crystal; symmetry; system; theory; remark; overall ΔE per removed atom [eV]
amorphous HfF4; -; reaction Hf* + 4 F* + HBr(g) → Hf vacancy + HfF3Br(g) + HF(g) at a top Hf atom (originally bonded to 6 F), 1.39 nm² cell; rev-vdW-DF2//r²SCAN+rVV10; "r2SCAN+rVV10 missed its lab check on which materials etch; one site of one small amorphous model"; 2.44
solid InF3; R-3c; etch reaction InF3(s) + 3 HI(g) → InI3(g) + 3 HF(g); rev-vdW-DF2//r²SCAN+rVV10; only r2SCAN+rVV10 has a lab check's verdict; 0.17
ZnF2(110) with a single ZnF2 unit added; -; reaction Zn* + 2 F* + Sn(acac)2(g) → ZnF(acac)(g) + SnF(acac)(g) at the added Zn atom (originally bonded to 5 F), 1.65 nm² supercell; rev-vdW-DF2//r²SCAN+rVV10; r2SCAN+rVV10 missed its lab check on which materials etch; 1.14
amorphous AlOF (a-AlOF); -; reaction Al* + 3 F* + 2 SiI4(g) → Al vacancy + AlFI2(g) + 2 SiFI3(g) at a top Al atom (originally bonded to 4 F and 2 O), reconstructed surface, 1.39 nm² cell; r²SCAN+rVV10; "this method missed its lab check on which materials etch; one site of one small amorphous model"; 5.08
fluorinated α-Al2O3(0001), with 15.3 F per nm²; -; reaction Al* + 3 F* + 2 SiH4(g) → Al vacancy + AlH2F(g) + 2 SiH3F(g) at a top Al atom (originally bonded to 3 O and 3 F), 1.37 nm² cell; ωB97M-V//r²SCAN+rVV10; r2SCAN+rVV10 missed its lab check on which materials etch; 5.72
NiCl2(10-14); -; reaction Ni* + 2 Cl* + HBr(g) → Ni vacancy + NiClBr(g) + HCl(g) at a top Ni atom (originally bonded to 5 Cl), 1.44 nm² cell; RPBE//r²SCAN+rVV10; r2SCAN+rVV10 missed its lab check on which materials etch; 1.22
(100) face of β-ZrF4; -; reaction Zr* + 4 F* + 2 Ga(NMe2)3(g) → Zr vacancy + ZrF2(NMe2)2(g) + 2 GaF(NMe2)2(g) at a top Zr atom (originally bonded to 6 F), 1.54 nm² supercell; rev-vdW-DF2//r²SCAN+rVV10; r2SCAN+rVV10 missed its lab check on which materials etch; 3.40
chlorinated monoclinic HfO2(-111) surface at a Cl coverage of 9.2 nm⁻²; -; reaction Hf* + 4 Cl* + PEt3(g) → Hf vacancy + HfCl4(PEt3)(g) at a top Hf atom (originally bonded to 4 O and 3 Cl), 1.31 nm² supercell; ωB97M-V//r²SCAN+rVV10; "not checked against measurements; includes the strain of a crowded layer; may include a rearrangement of the surface"; 0.64